We ran RPBE//rev-vdW-DF2 on the reaction Ru(EtCp)* → Ru* + (EtCp)* on Ru(10-11) (remark: an earlier saddle may be higher; only an estimate, as no saddle converged) and found that its activation barrier from the adsorbed reactant is 1.39 eV.